Simulation summary

RhCo4 in P-6m2, no. 187 was studied in DFT-PBEsol, where its average DOS within approximately ±0.4 eV of the Fermi level equals 1.114 states/eV per atom, its spin polarisation in the vicinity of the Fermi level equals -27.55 % and its largest atomic spin magnetic moment equals 1.846 Bohr magnetons.